Computed values

At the r2SCAN level, Ac(NO3)2Br in C2/c shows a r²SCAN energy gap without spin-orbit interaction of 3.37 eV.

At the r2SCAN level, PdNi$_8$Fe$_2$ in #12 shows an electronic DOS at the Fermi energy of 0.83 per eV per atom.

According to r²SCAN+rVV10, K6ZnS4 in P63mc has a cell volume per atom of 28 Å^3/atom.

At the r²SCAN+rVV10 shifted to the HSE06 gap level, Cs2ThSe3 in C2/m shows a refractive index at 589 nm normal to the ab plane of 2.26, an index of refraction for b-polarized light (589 nm) of 2.32 and an index of refraction along a at a wavelength of 589 nm of 2.33.

At the r²SCAN+rVV10 level, PuCuBaTe$_4$ in #11 shows a mean Bader atomic volume of barium of 27.9 Å³, a mean Bader atomic volume of copper of 15.3 Å³, a mean Bader atomic volume of plutonium of 22.3 Å³ and a mean Bader atomic volume of tellurium of 38.0 Å³.

At the r2SCAN level, Fe$_2$La$_3$Ge$_2$N$_3$ in #139 shows a volume scaling exponent of the magnetic moment of 1.21 and a bulk modulus of 126 GPa.

According to r2SCAN, InSc$_4$SiC$_2$ in #187 has a λ at the reflectance dip of 420 nm and a reflectance at the local minimum of the reflection spectrum of 37 %.

At the r²SCAN+rVV10 shifted to the HSE06 gap level, AsOBr in #5 shows a refractive index at 589 nm at 43° to the c axis of 1.90, an index of refraction for b-polarized light (589 nm) of 1.96 and a refractive index at 589 nm in a direction 27° from the a axis of 2.40.